crystal & symmetry & system & theory & frequency below which heat is carried (50%) [cm-1] & frequency below which heat is carried (90%) [cm-1] \\
\hline
β-LiVO5P & - & T/K = 600 & r2SCAN+U & 90 & 834 \\
tetragonal Gd2O2Te & I4/mmm & T/K = 600 & r²SCAN & 91 & 413 \\
rhombohedral GaMg2SbO6 & R3 & T/K = 600 & r²SCAN & 80 & 168 \\
tetragonal In2TeS4 & I4/m & T/K = 300 & r2SCAN+rVV10 & 37 & 91 \\